First-principles data

compound  space group  system  theory  P surface-atom displacement along the outward normal, referenced to the slab center [Å]
Tc2P3  C2/m, #12  (100) surface plane, P-terminated, with P and P beneath  r²SCAN  0.15